First-principles data

GGA-PBEsol gives an Al-for-Zr substitution in baddeleyite (ZrO2) (charge state -1) a distance from Al to O (the nearest O) of 1.87 Å, a stretching force constant between Al and O (the nearest O) of 4.9 eV/Å², a distance from Al to O (the 2nd nearest O) of 1.94 Å, a stretching force constant between Al and O (the 2nd nearest O) of 2.6 eV/Å², a distance from Al to O (the 3rd nearest O) of 1.97 Å and a stretching force constant between Al and O (the 3rd nearest O) of 0.6 eV/Å². GGA-PBEsol predicts that an Al-for-In substitution in cubic In2O3 (In(S6) site, q = 0) has a distance from Al to O (the 6 nearest O) of 1.99 Å and a stretching force constant between Al and O (the 6 nearest O) of 1.2 eV/Å².